Calculated properties

| crystal | case | functional | remark | bond length Rh-H [Å] | shortest bond length Rh-Rh [Å] | longest bond length Rh-Rh [Å] | bond length Rh-C (to the adsorbate) [Å] |
|---|---|---|---|---|---|---|---|
| clean Rh(111) | surface Rh atom (bonded to H and 9 Rh, and to C of the adsorbate; 0.2 Å above the adsorbate-free surface's top heavy atom) beside reacted HCOOH (split into CHO2 (on Rh) and H (on Rh)), at a coverage of 1.01/nm² | r2SCAN+rVV10 | other products may be lower | 1.83 | 2.68 | 2.80 | 1.97 |